We ran LDA + Kubo-Greenwood on PBEsol geometries on randomly placed Si atoms on Al sites in Al in Fm-3m (5.8 per 100 lattice sites, atoms at rest, averaged over directions) (remark: not checked against measurements) and found that its residual electrical resistivity is 2.7 μΩ cm and its concentration-normalised residual resistivity of the defects is 0.47 μΩ cm per % of sites.

We ran ωB97M-V/SMD//B3LYP-D4 on the first transition state in the aqueous oxidation of the Si-H bond of SiF3-H by peracetic acid (3 further explicit waters, etchant at 1 mol/L, multistep oxidation; at this point: Si-O forms and H transfer) and found that its WBI(Si–H_leaving) is 0.85, its IAO net charge q(Si) of the central atom is 1.82 e, its IAO charge on the leaving H is -0.20 e and its WBI of the forming Si–O bond is 0.23.

We ran transition-state theory on rev-vdW-DF2//r2SCAN+rVV10 on the reaction SnCl4 → SnCl3* + Cl* on Si(100)-(2×1), with one H on each dimer atom (1.18 nm² cell, gas at 10 Pa) (remark: this method missed its lab check on sticking probabilities; with estimated vibrations) and found that its common logarithm of the forward reaction rate coefficient (per second, from the adsorbed state) at 250 °C is -2.4.

When B-doped Ge (Fd-3m, 3.4×10²⁰ cm⁻³, 0.781 at.% substitutional B) (non-SOC calculation, ordered array of neutral impurities, host at its undoped r2SCAN lattice constants, conduction band edge defined at L) is calculated with LAK on r2SCAN geometries (remark: the same calculation in HSE06 missed its lab check), the calculated doping-induced band gap change between the host-like band edges is -0.019 eV.

When the O⁻ + MoO2⁺ ion-pair channel of gas-phase MoO3 under electron impact is calculated with r2SCAN-D4//ωB97X-D3(BJ) (remark: not checked against measurements), the reaction threshold energy from thermochemistry at 0 K is 13.23 eV.

We ran ωB97M-V//ωB97X-D3(BJ) on the gas-phase dissociation AlCl3(NMe3)⁺ (in loosely held pieces) → AlCl3⁺ + NMe3 (remark: not checked against measurements) and found that its D(0 K) is 3.96 eV.

We ran rev-vdW-DF2 on surface-bound Al(CH3CH(CH3)O)(CH3) on Al3Ti (110), Al-terminated (remark: this method missed its lab check) and found that its formation energy referenced to solid Al and gas-phase CH4, H2O and H2 is 0.20 eV.

When the aqueous cleavage of the Si-O bond of Si(OH)-O at a corner of the prism Si6O9, on the edge between its two triangles, whose other corners bear H (a cluster model of SiO2) by water (3 additional explicit water molecules, pure water, associative mechanism) is calculated with ωB97M-V/SMD//B3LYP-D4 (remark: this method missed its lab check; in ωB97M-V/SMD it lies below a neighboring minimum, so is no barrier from that side), the Gibbs free energy of TS2 (2 H transfers) relative to the separated reactants at 25 °C is 75.5 kJ/mol.

When an O atom (bonded to 3 In and 1 Zn; 2.73 Å from the defect) at interstitial H (charge -1; as H on metal; nearest metals Zn at 1.6 Å, In at 2.1 Å, Zn at 2.6 Å, Zn at 2.7 Å and Zn at 3.1 Å) in a-In–Ga–Zn–O with cation ratio In:Ga:Zn = 3:1:2 is calculated with r²SCAN (remark: such values missed their lab check; a learned potential made the glass; usually not the lowest form at this charge; the sign means little, as η is near 1), the ¹⁷O quadrupolar coupling constant C_Q is -1.45 MHz and the EFG asymmetry parameter η is 0.95.

When the H2O + I → HI + OH reaction with all species adsorbed on Cu(111) is calculated with r2SCAN+rVV10//rev-vdW-DF2 (remark: the same calculation in rev-vdW-DF2 missed its lab check), the E_a relative to separately adsorbed reactants is 1.74 eV.

We ran RPBE//rev-vdW-DF2 on CH3CH(CH3)NCH2* on Ni(111) (remark: the same calculation in rev-vdW-DF2 missed its lab check) and found that its ΔE_ads (negative for stable adsorption) is -0.12 eV and its E_f [CH4(g)/NH3(g)/H2(g) reference] is 4.63 eV.

When the aqueous cleavage of the Si-O bond of SiF3-OSi(CH3)3 (a cluster model of a silylated oxide or low-k film) by water (helped by H3PO4) (3 further explicit waters, etchant at 1 mol/L, associative path) is calculated with LC-ωPBE-D3(BJ)/SMD//B3LYP-D4 (remark: this method missed its lab check), the ΔG of the reactant complex vs. separated reactants (25 °C) is 29.6 kJ/mol, the first transition-state free energy referenced to the reactants at infinite separation (silicon–oxygen bond formation, 25 °C) is 48.6 kJ/mol, the Gibbs energy change from the separated reactants to the first intermediate (adduct) at 25 °C is 21.7 kJ/mol, the Gibbs free energy change from the separated reactants to the second intermediate, an adduct, at 25 °C is 18.4 kJ/mol, the G_rel of the 3rd TS (H transfer, T = 25 °C, zero at separated reactants) is 42.7 kJ/mol and the ΔG(INT3, adduct) vs. separated reactants at 25 °C is 41.5 kJ/mol.

When gaseous CF3CF2CCCF2 is calculated with ωB97M-V//ωB97X-D3(BJ) (remark: not checked against measurements), the adiabatic ionization energy (AIE) is 8.56 eV.

We ran r2SCAN+rVV10 on the ligand transfer F* + AlCl(CH3)2 → Cl* + AlF(CH3)2, which hands Cl to a top Hf atom (originally bonded to 5 F and 3 O; already with 1 Cl in place of as many F) on fluorinated monoclinic HfO2(-111), with 18.3 F per nm² (1.31 nm² cell) (remark: not checked against measurements; the ligand ends on another atom; the starting surface has a lower form; the surface is metastable, as it has a lower form) and found that its reaction energy at infinite separation of both reactants and products is 0.10 eV and its desorption energy (E_des) of the gas-phase product is 0.97 eV.

We ran r2SCAN+rVV10 on one NH3 molecule in Si44N62H26 model of a-SiN:H with 20% hydrogen content (at the transition state in the bottleneck of one simulation cell, within a ring of 6 Si and 6 N, centered 0.63 Å from the nearest atom of the unperturbed glass, shortest contact H···N 1.76 Å) (remark: the glass is a bond-switching model; for the intact gas, which may also react with the glass) and found that its net Bader charge on the molecule is -0.07 e, its longest intramolecular bond length is 1.036 Å, its largest atomic displacement u_max (glass atoms only) is 1.56 Å and its E_strain (glass) is 2.65 eV.

We ran r2SCAN+rVV10 on the removal of one surface atom as Ni(g) on initially bare NiAl(110), after adsorbing 8.7 I per nm² (0.92 nm² cell) (remark: not checked against measurements; a rebuilt layer, which a real surface needn't reach; an upper bound) and found that its removal energy at the easiest site found, with any ligands taken from the surface is 5.34 eV.

When an inhibitor layer of bis(dimethylamino)dimethylsilane (bound by SiMe2(NMe2)2 + H* → SiC4H12N* + C2H7N) on model ruthenium native oxide, disordered RuO2 on Ru(0001), OH density 3.8 per nm² (1.57 nm² of surface per supercell) is calculated with r2SCAN+rVV10 (remark: this method missed its lab check on layers' densities and losses; its electronic state is in doubt; one patch of a glass that a learned potential made), the mean reaction energy of the molecules added between 0.6 and 1.3 per nm² is -1.25 eV, the mean reaction energy of the molecules added between 1.3 and 1.9 per nm² is -0.94 eV and the mean reaction energy of the molecules added between 1.9 and 2.5 per nm² is -0.26 eV.

When Si-doped, O-deficient polar orthorhombic Pca2_1 Hf0.5Zr0.5O2 with Si on 6.25% of cation sites and uncompensated vacancies on 1.56% of O sites (fully relaxed (zero stress), one Hf15Zr15Si2O63 SQS realization, single ferroelectric domain, Voigt axes 1 ∥ long lattice vector and 3 ∥ P counted from fluorite) is calculated with r2SCAN+rVV10, the piezoelectric tensor component e33 at fixed internal coordinates is 0.53 C/m², the e33 (internal-strain contribution) is -2.04 C/m² and the clamped-ion elastic stiffness constant c33 is 456 GPa.

We ran scalar-relativistic CCSD(T) on a pair of neutral Sc and Lu atoms in vacuum (head-on impact, CM-frame energies, lowest electronic state obtained) (remark: not checked against measurements) and found that its r_min at 1 eV is 2.141 Å, its r_min at 3 eV is 1.889 Å, its r_min at 10 eV is 1.624 Å, its r_min at 30 eV is 1.354 Å, its r_min at 100 eV is 1.066 Å and its r_min at 300 eV is 0.833 Å.

We ran r2SCAN+rVV10 on polar orthorhombic (Pca21) Hf0.5Zr0.5O2 with Lu on 18.8% of the cation sites and compensating vacancies on 4.69% of the O sites (stress-free, one quasi-random Hf13Zr13Lu6O61 cell, single domain, axis 1 the long one and 3 along the polarization as counted from fluorite) (remark: not checked against measurements; the polar phase is strongly distorted) and found that its piezoelectric constant e33 is -0.45 C/m², its piezoelectric constant e31 is 0.10 C/m², its piezoelectric constant e32 is -0.64 C/m², its piezoelectric constant e15 is 0.21 C/m² and its piezoelectric constant e24 is 0.77 C/m².

We ran PBEsol on r2SCAN geometries on copper diffusion via vacancies in TiN (titanium nitride) in Fm-3m (occupying the Ti lattice site, associated with a missing Ti atom) (remark: the same calculation in r2SCAN missed its lab check) and found that its extrinsic diffusion activation energy (fixed vacancy concentration) is 3.02 eV.

We ran RPBE//r2SCAN+rVV10 on the reaction SiMe3(NMe2) → SiMe3* + NMe2* (dissociative adsorption) on bare hexagonal La2O3(0001) (slab model with a 1.20 nm² lateral cell) (remark: not checked against measurements) and found that its precursor-state adsorption energy before reaction (negative = bound) is 0.39 eV, its reaction energy with the separated reactants as the zero of energy, to the product is 0.62 eV and its reaction energy relative to the separated reactants, product at the best site found is 0.63 eV.

When the tetragonal (P42/nmc) phase of HfO2 doped with Mg on 3.12% of cation sites, with 1.56% of the O sites vacant for charge compensation (film constrained in plane to the (111) net of the polar phase, biaxially strained by +2%, own lowest-energy orientation, alloy modeled by one Hf31MgO63 SQS) is calculated with GGA-PBEsol (remark: the same calculation in r2SCAN+rVV10 missed its lab check; the tetragonal cell is distorted, and is tetragonal only on average), the total energy relative to the ferroelectric orthorhombic (Pca2_1) film is 23.3 meV per formula unit.

When acetic acid adsorbed on fluorinated rutile SnO2(110), with 4.7 terminal F and 4.7 bridging F per nm² (molecular adsorption, coverage 0.78 nm⁻²) is calculated with rev-vdW-DF2//r2SCAN+rVV10 (remark: not checked against measurements; depends on the slab's thickness), the binding energy to the surface (negative if bound) is -0.74 eV.

We ran rev-vdW-DF2 with HSE06 band edges on N on O's site in Dy2O3 in Ia-3 (with the pure elements as reservoirs) (remark: the guest's 4f shell is frozen; not checked against measurements) and found that its midgap formation energy is 5.24 eV and its favoured charge state with the Fermi energy at the middle of the band gap is -1 e.

When the reaction Ni(acac)2* → Ni(acac)* + acac* on Ni/Si-terminated NiSi(111) (acac: acetylacetonate) is calculated with rev-vdW-DF2 (remark: DFT didn't follow the whole path), the length of the breaking Ni-O bond in the transition state is 1.95 Å, the absolute value of the transition-state imaginary frequency, frozen slab is 61 cm^-1, the Q_ads^TS (Bader, net) is -1.71 e and the zero-point energy contribution to the forward activation barrier is -0.03 eV.

When the solute element Mn at the (110)-oriented free surface of Mo (molybdenum) in Im-3m (Mn adatom at the step of unreconstructed vicinal (5 4 -1), 11.5 Å wide terraces, one Mn every 8.1 Å along the [1-11] step direction) is calculated with GGA-PBEsol (remark: converged only to about 0.04 eV), the ΔΦ relative to the clean surface is -0.07 eV.

We ran r2SCAN+rVV10 on triethylaluminium adsorbed on bare W(110) (1.13 nm² cell) (remark: a lower, reacted state exists) and found that its molecular adsorption energy (negative if bound) is -2.74 eV.

We ran a collision-limit estimate on CCSD(T)//PBE0-D3(BJ) on the gas-phase reaction TaCl2(OH)3 → TaCl(OH)3 + Cl (remark: not checked against measurements) and found that its upper limit of log10 k∞ (k∞ in s⁻¹) at 200 °C is -28.2, its upper limit of log10 k∞ (k∞ in s⁻¹) at 300 °C is -20.2 and its upper limit of log10 k∞ (k∞ in s⁻¹) at 400 °C is -14.6.

When O-site vacancy in 1:1 In:Ga amorphous oxide (cation atomic ratio) (S7 (180-atom structural model)) is calculated with HSE06 (relaxed in HSE06) + transition-state theory with r2SCAN prefactors (remark: a learned potential made the glass; not checked against measurements; corrected for the glass's own relaxation), the lg(D / cm² s⁻¹) at 100 °C for q = +2 is -19.6, the lg(D / cm² s⁻¹) at 200 °C for q = +2 is -16.1, the lg(D / cm² s⁻¹) at 300 °C for q = +2 is -13.8 and the lg(D / cm² s⁻¹) at 400 °C for q = +2 is -12.2.

When the reaction AlH3* → AlH2* + H* on Al/Sc-terminated Al3Sc(111) is calculated with optB88-vdW//rev-vdW-DF2 (remark: the same calculation in rev-vdW-DF2 missed its lab check), the intrinsic activation energy of the surface step, from the adsorbed reactant is 0.01 eV and the apparent activation energy relative to the gas-phase reactant is -1.85 eV.

We ran RPBE + harmonic transition-state theory on rescaled r2SCAN geometries and vibrations on migration of the chlorine interstitial in CuAl2 (copper dialuminide) in I4/mcm (slowest axis, ∥ (001) plane) (remark: not checked against measurements; most of the impurity would be trapped at vacancies, so a measured diffusivity would be lower) and found that its log₁₀[D(100 °C)/(m² s⁻¹)] is -27.5, its log₁₀[D(400 °C)/(m² s⁻¹)] is -17.9, its log₁₀[D(800 °C)/(m² s⁻¹)] is -13.5, its apparent activation energy of the diffusion coefficient at 400 °C is 1.60 eV and its log₁₀ of the diffusivity prefactor in m²/s at 400 °C is -6.0.